| Formula | Symmetry | Case | Functional | Remark | Result |
|---|---|---|---|---|---|
| (-111) facet of monoclinic HfO$_2$ hydroxylated to 2.3 terminal and 2.3 bridging OH sites per nm² | - | band of the antisymmetric Hf-O stretch of O bonded to two Hf and Mo (one mode per cell) at the reacting site before the step O-MoF5* + H2O → O-MoF4(OH)* + HF (earlier: MoF6 binds at O-H and loses F as HF), 1.3 nm² supercell | GGA-PBEsol | such values missed their lab check in r2SCAN+rVV10; other bonds also changed, which the equation doesn't show | wave number (harmonic) 602 1/cm |
| alpha-cristobalite SiO$_2$ (101) surface carrying 4.9 × 10¹⁴ single silanols/cm² | - | band of the bend of CH bonded to two C and Ru (mixed with the C-C stretch of CH bonded to two C and Ru; the highest in wavenumber of 5 such; 2 modes per cell) at the reacting site before the step O-Ru(C5H5)* + HCOOH → O-Ru(O2CH)* + CpH (earlier: RuCp2 binds at O-H and loses Cp as CpH), 1.6 nm² supercell | GGA-PBEsol | such values missed their lab check in r2SCAN+rVV10 | intensity-weighted ⟨ν̃_harm⟩ 1378 1/cm |
| bare W(110) | - | band of the C-C stretch of CH bonded to two C and W (the 2nd highest in wavenumber of 3 such; one mode per cell) at the reacting site after the step aniline → NHPh* + H* (aniline dissociates at a bond to H), 1.1 nm² cell | rev-vdW-DF2 | such values missed their lab check in r2SCAN+rVV10; the product may have lower forms | wave number (harmonic) 1274 1/cm |
| Ru(0001) with no preadsorbed species | - | band of the scissor of NH2 bonded to two Ru (one mode per cell) at the reacting site before the step NH2* → NH* + H* (earlier: NH2 is adsorbed alone), 1.0 nm² supercell | r2SCAN+rVV10 | such values missed their lab check in r2SCAN+rVV10 | wave number (harmonic) 1548 1/cm; ν̃_harm with H replaced by ²H 1139 1/cm |
| zinc-blende CdTe | - | P$_\text{Te}$–P$_\text{Te}$ center, charge +1, C2v symmetry, local vibrational mode: the 2nd highest of 5, shared by the defect's P and P | r²SCAN | - | wave number within the harmonic approximation 306 1/cm; harmonic vibrational frequency (64-site supercell, single k-point) 307 1/cm |
| rhombohedral LaAlO$_3$ | - | V$_\text{Al}$–N$_\text{O}$ center, charge +1, C1 symmetry, local vibrational mode: the 2nd highest of 2, an asymmetric O-N-O stretch | RPBE at r2SCAN's lattice | its lab check passed, but had no case like this | wave number within the harmonic approximation 844 1/cm |
| wurtzite GaN | P63mc | Ca on Ga's site next to interstitial F, charge -1, C1 symmetry, local vibrational mode: the 3rd highest of 9, mostly of atoms other than the defect's F | RPBE at r2SCAN's lattice | may lie within the host's longitudinal optical band | wave number within the harmonic approximation 800 1/cm |
| (0001) face of beta-Si$_3$N$_4$ carrying 6.0 NH$_2$ sites and 6.0 NH sites per nm² | - | band of the rock of CH3 bonded to C (the higher in wavenumber of 2 such; 2 modes per cell) at the reacting site after the step Ru(dmbd)(CO)3 → Ru(dmbd)(CO)2* + CO (dmbd = 2,3-dimethylbutadiene), 1.5 nm² supercell | r2SCAN+rVV10 | such values missed their lab check in r2SCAN+rVV10; the product may have lower forms | intensity-weighted ⟨ν̃_harm⟩ 1049 1/cm; ν̃_harm with H replaced by ²H 870 1/cm |
| Pt(111) with no preadsorbed species | - | band of the Ru-O stretch of O bonded to Ru (one mode per cell) at the reacting site after the step RuO4 → RuO3* + O*, 1.1 nm² supercell | r2SCAN+rVV10 | such values missed their lab check in r2SCAN+rVV10; the product may have lower forms | wave number (harmonic) 961 1/cm |
| 2H-WSe2 | P63/mmc | Cl on Se's site next to interstitial H, 2H polytype, at the measured lattice, charge -1, Cs symmetry, local vibrational mode: the 2nd highest of 3 | RPBE | - | wave number within the harmonic approximation 1248 1/cm |
| amorphous InGaZnO$_4$ surface model (OH coverage = 6.9 nm⁻²) | - | band of the umbrella of CH3 bonded to Al (2 modes per cell) at the reacting site after the step O-H* + AlMe3 → O-AlMe2* + CH4, 1.2 nm² supercell | r2SCAN+rVV10 | such values missed their lab check in r2SCAN+rVV10; one small patch, and a learned potential made the glass; the product may have lower forms | intensity-weighted ⟨ν̃_harm⟩ 1190 1/cm; ν̃_harm with H replaced by ²H 937 1/cm |
| wurtzite AlN | #186 | H$_\text{i}$–Ti$_\text{Al}$ center, charge -1, Cs symmetry, local vibrational mode: the highest of 3, mainly a stretch of Ti-H | HSE06 at r2SCAN's lattice | - | wave number within the harmonic approximation 1854 1/cm |
| TiN(111) with a full layer of O on the sites of the next N layer and H on one O in three | - | band of the O-H stretch of hydrogen-bonded OH bonded to three Ti (the higher in wavenumber of 2 such; one mode per cell) at the reacting site after the step O-H* + MoO2Cl2 → O-MoO2Cl* + HCl, 0.9 nm² supercell | GGA-PBEsol | such values missed their lab check in r2SCAN+rVV10; an idealized termination; the product may have lower forms | wave number (harmonic) 3228 1/cm |
| otherwise H-covered Si(001)-2×1 | - | band of the Ge-B stretch of BH2 bonded to Ge and Si (mixed with the Si-B stretch of BH2 bonded to Ge and Si; one mode per cell) at the reacting site after the step B2H6(g) → BH3* + BH3(g) (at the two atoms of one dimer (bare Si and bare Ge)), 2.4 nm² cell | GGA-PBEsol | the product may have lower forms | wave number (harmonic) 501 1/cm |
| zinc-blende ZnS | #216 | P$_\text{S}$ defect, charge +3, C1 symmetry, local vibrational mode: the 3rd highest of 4 found about its light atoms, mostly of atoms other than the defect's P, in a phonon gap | RPBE at r2SCAN's lattice | its lab check passed, but had no case like this; the defect has a further local mode, which wasn't calculated; the cell may be too small | harmonic vibrational frequency (64-site supercell, single k-point) 265 1/cm |
| zinc-blende GaAs | F-43m | Mg on Ga's site next to O on As's site, charge -2, Cs symmetry, local vibrational mode: the highest of 3 | RPBE at r2SCAN's lattice | - | harmonic vibrational frequency (64-site supercell, single k-point) 481 1/cm |
| molybdenite (MoS$_2$) | #194 | H$_\text{i}$–F$_\text{S}$ center, 2H polytype, at the measured lattice, charge -1, Cs symmetry, local vibrational mode: the highest of 4 | HSE | - | wave number within the harmonic approximation 1239 1/cm |
| hexagonal La$_2$O$_3$ | #164 | V$_\text{O}$–Si$_\text{La}$ center, charge +2, at a 6-fold site of O, C1 but nearly Cs symmetry, local vibrational mode: the 3rd highest of 4, mostly of atoms other than the defect's Si | r²SCAN | its lab check passed, but had no case like this | wave number within the harmonic approximation 796 1/cm; harmonic wavenumber for ²⁸Si → ³⁰Si isotopic substitution at the Si atom of the defect 795 1/cm; harmonic vibrational frequency with ¹⁸O substituted for ¹⁶O at an O site 1.68 Å from the defect Si atom 782 1/cm |
| 4H-SiC | - | O$_\text{i}$–Al$_\text{Si}$ center, 4H polytype, charge 0, Cs symmetry, local vibrational mode: the 2nd highest of 2, mostly of atoms other than the defect's O | RPBE at r2SCAN's lattice | may lie within the host's longitudinal optical band | wave number within the harmonic approximation 992 1/cm |
| HfZrO$_4$ | #7 | H$_\text{i}$–La$_\text{Hf}$ center, polar orthorhombic phase, Hf and Zr in alternate (001) planes, charge -2, C1 symmetry, local vibrational mode: the 3rd highest of 3 | PBEsol at r2SCAN's lattice | - | wave number within the harmonic approximation 1118 1/cm |
| Rh(111) with no preadsorbed species | - | gain peak (mostly the antisymmetric C-H stretch of CH3 bonded to C; the lower in wavenumber of 2 such) in the infrared difference spectrum (after less before, reacting groups only, field normal to the surface, 20 cm-1 line width) of the step ZnEt2 → ZnEt* + Et*, 1.0 nm² supercell | r2SCAN+rVV10 | such values missed their lab check in r2SCAN+rVV10; the product may have lower forms | wave number (harmonic) 2991 1/cm |
| bare InP(110) | - | band of the In-N stretch of N bonded to two C and In (mixed with the skeletal bend at N bonded to two C and In; one mode per cell) at the reacting site after the step SiMe3(NMe2) → SiMe3* + NMe2*, 1.5 nm² supercell | GGA-PBEsol | the product may have lower forms | wave number (harmonic) 480 1/cm |
| Ge-I | - | H$_\text{i}$–C$_\text{Ge}$ center, at the measured lattice, charge 0, C3v symmetry, local vibrational mode: the highest of 4, mainly a stretch of C-H | GGA-PBEsol | - | harmonic vibrational frequency (64-site supercell, single k-point) 2599 1/cm |
| monoclinic ZrO$_2$ | #14 | Si$_\text{Zr}$–Hf$_\text{Zr}$ center, charge 0, C1 symmetry, local vibrational mode: the 2nd highest of 3 | HSE06 at r2SCAN's lattice | its lab check passed, but had no case like this; the structure may be metastable in r2SCAN; may lie within the host's longitudinal optical band | wave number within the harmonic approximation 866 1/cm |